Simulation summary

Task: estimate the DFT-LDA result for Cu2CdVS2Se2 [Fmm2].
Answer: magnetic moment 0.12 Bohr magnetons per atom

Q: What does optB88-vdW+U+SOC give for Cs2MnCl5Br [I4mm]?
A: The magnetic moment is 0.33 Bohr magnetons per atom.

Q: What does GGA-PBEsol give for Mn3HgTe4 [P1] (uniaxially strained by +3% along [010])?
A: The magnetic moment is 0.00 Bohr magnetons per atom.

Q: What does r2SCAN meta-GGA give for FePtNi10 [C2/m] (uniaxially strained by -2.4% along [010])?
A: The magnetic moment is 0.90 Bohr magnetons per atom.